Compound & Space group & Theory & Transverse sound velocity v$_t$ of the polycrystalline aggregate [km s⁻¹] & Debye characteristic temperature from elastic data [K] \\
\hline
orthorhombic ordered Ta$_{0.25}$Nb$_{0.75}$Ru & Imm2 & PET-OMAD-S (machine-learned potential) & 2.065 & 279.6 \\